Computed values

## LiNbO3-type ZnTiO3 (R3c), In substituting for Zn, 1 in 8
B1WC results
calculated gap between filled and empty levels: 0.000 eV
net spin moment of the cell: 1 μB
largest spin moment on one atom: 0.142 μB

## cinnabar-type HgSe, substitutional Si on the Se site, 1 in every 12 substituted
HSE06+D3(BJ) results
calculated gap between filled and empty levels: 0.491 eV

## corundum-type In2O3 (R-3c), substitutional Ir on the In site, 1 in every 12 substituted
M05-2X results
calculated gap between filled and empty levels: 4.759 eV
net spin moment of the cell: 0.000 μB
largest spin moment on one atom: 0.000 μB

## Hf4ZrS10 (P-3m1), substitutional Nb on the Hf site (site 1 of 2), 1 in every 12 substituted
HSE06+D3(BJ) results
calculated gap between filled and empty levels: 0.286 eV
net spin moment of the cell: 1 μB
largest spin moment on one atom: 0.678 μB

## LaIn2BiSe4 (P2/m)
DFT-LDA results
calculated gap between filled and empty levels: 0.000 eV

## Ca6S5 (C2/m), substitutional Sb on the S site (site 3 of 3), 1 in every 15 substituted
vdW-DF-cx results
calculated gap between filled and empty levels: 0.171 eV

## SnGe2Si4 (Cm)
DFT (PBEsol) results
calculated gap between filled and empty levels: 0.043 eV

## monoclinic Ag2CO3, substitutional As on the C site, 16.7% As-doped
DFT (PBEsol) results
calculated gap between filled and empty levels: 0.000 eV

## Cd6S2Se3Te (Pm)
DFT-LDA results
calculated gap between filled and empty levels: 0.124 eV

## In6AlSb7 (Cm), substitutional Ge on the In site (site 4 of 6), 1 in every 18 substituted
DFT (PBEsol) results
calculated gap between filled and empty levels: 0.000 eV

## WMo2VTe8 (P-6m2), substitutional Nb on the W site, 1 in every 4 substituted
r²SCAN+rVV10 results
remark: doubtful: the moment doesn't fit the electron count, so bands are partly filled on this k-mesh
calculated gap between filled and empty levels: 0.000 eV

## WCl2Br2 (Immm), neutral vacancy on the Br sublattice (site 1 of 2), calculated in a cell of 30 atoms
HSE06 hybrid DFT results
calculated gap between filled and empty levels: 0.000 eV

## YAgHfS4 (Imma), substitutional Ta on the Hf site, 12.5% Ta-doped
HISS results
calculated gap between filled and empty levels: 1.311 eV
net spin moment of the cell: 1 μB
largest spin moment on one atom: 0.583 μB

## MgCd2Zn3Te6 (Pmm2), substitutional Cl on the Te site (site 3 of 6), 1 in every 12 substituted
HSE06 hybrid DFT results
calculated gap between filled and empty levels: 0.000 eV

## Mn2CoAl (F-43m), As substituting for Co, 1 in 8
HSE06 hybrid DFT results
calculated gap between filled and empty levels: 0.043 eV

## In5GaP4Sb2 (Cm)
AM05 results
calculated gap between filled and empty levels: 0.000 eV

## Sc5InN6 (Pmmm), C substituting for N (site 2 of 4), 1 in 12
HSE06 hybrid DFT results
calculated gap between filled and empty levels: 0.000 eV

## Cd3Zn4O7 (Cm), substitutional Mn on the Zn site (site 3 of 4), 1 in every 12 substituted
HSE06 hybrid DFT results
calculated gap between filled and empty levels: 1.041 eV
net spin moment of the cell: 5 μB
largest spin moment on one atom: 4.265 μB

## Ge3Si13 (Pmm2), Bi substituting for Ge (site 3 of 3), 16.7% Bi
DFT (PBEsol) results
calculated gap between filled and empty levels: 0.000 eV

## ScSbTe (I4/mmm)
HSE06 hybrid DFT results
calculated gap between filled and empty levels: 0.000 eV

## stannite Cu2CdSnSe4 (I-42m), Ir substituting for Cu, 1 in 8
HSE06 hybrid DFT results
remark: doubtful: the moment doesn't fit the electron count, so bands are partly filled on this k-mesh
calculated gap between filled and empty levels: 0.000 eV
net spin moment of the cell: 1.743 μB
largest spin moment on one atom: 0.950 μB

## In5GaP5Sb (Pmm2), neutral vacancy on the P sublattice (site 4 of 5), calculated in a cell of 24 atoms
r2SCAN meta-GGA results
calculated gap between filled and empty levels: 0.000 eV

## Ge8SSe2Te5 (P1), neutral Te vacancy (site 3 of 5), 48-atom cell
DFT (PBEsol) results
calculated gap between filled and empty levels: 0.094 eV

## In2Sn3S7 (P21/m), neutral vacancy on the Sn sublattice (site 1 of 3), calculated in a cell of 48 atoms
HSE06 hybrid DFT results
calculated gap between filled and empty levels: 0.619 eV

## rhombohedral graphite (C) (R-3m), Cl substituting for C, 3.12% Cl
HSE06 hybrid DFT results
calculated gap between filled and empty levels: 0.000 eV
largest spin moment on one atom: 0.059 μB

## LaIrAs2 (R-3m)
DFT (PBEsol) results
calculated gap between filled and empty levels: 0.000 eV

## Na3NbS2Se2 (Fmm2), neutral Nb-on-Na antisite defect (14-fold site), calculated in a cell of 32 atoms
PBE0-1/3 results
calculated gap between filled and empty levels: 2.092 eV
net spin moment of the cell: 2 μB
largest spin moment on one atom: 1.249 μB

## ScCo (Pm-3m)
HSE06 hybrid DFT results
remark: doubtful: the moment doesn't fit the electron count, so bands are partly filled on this k-mesh
calculated gap between filled and empty levels: 0.000 eV
largest spin moment on one atom: 1.450 μB

## chalcopyrite ZnGeAs2 (I-42d), substitutional Pt on the Ge site, 1 in every 8 substituted
HSE06 hybrid DFT results
calculated gap between filled and empty levels: 0.000 eV

## GaAl6PAs6 (R3m), neutral vacancy on the As sublattice (site 2 of 6), calculated in a cell of 42 atoms
MS1 results
calculated gap between filled and empty levels: 0.000 eV

## pilsenite (Bi4Te3)
r2SCAN meta-GGA results
remark: doubtful: the k-points may have missed a band edge, or a crossing of bands
calculated gap between filled and empty levels: 0.017 eV

## Cd4HgTe5 (Cm), neutral Hg-on-Te antisite defect (site 5 of 5), calculated in a cell of 30 atoms
r²SCAN+D3(BJ) results
remark: doubtful
calculated gap between filled and empty levels: 0.059 eV